{"formula": "uncovered InAs(110) surface", "case": "reaction H2 → H* + H* (dissociative adsorption), 1.57 nm² simulation cell", "xc": "HSE06-D3(BJ)//r²SCAN+rVV10", "remark": "r2SCAN+rVV10 missed its lab check on barriers", "activation barrier (from the adsorbed state) [eV]": 1.55, "transition-state energy (relative to the separated reactants) [eV]": 1.44, "reverse barrier [eV]": 1.06, "overall barrier (largest rise from any state to a later one) [eV]": 1.55}